According to r²SCAN, an O atom (bonded to 1 Ga and 2 Zn; 3.45 Å from the defect) at interstitial H (charge +1; as a hydroxyl; nearest metals Zn at 2.4 Å, Zn at 2.4 Å, Ga at 2.7 Å, In at 2.9 Å and Zn at 3.4 Å) in InGaZnO<sub>4</sub> (amorphous, low density, 4.75 g/cm³) (remark: not checked against measurements; a learned potential made the glass; without the cell's charged background, about 0.2 eV higher per unit of positive charge; with the core hole its sign may differ) has an initial-state O 1s binding energy relative to the average for oxygen in the defect-free film of 0.32 eV and an initial-state ΔBE(O 1s) vs. the same atom without the defect of 0.34 eV.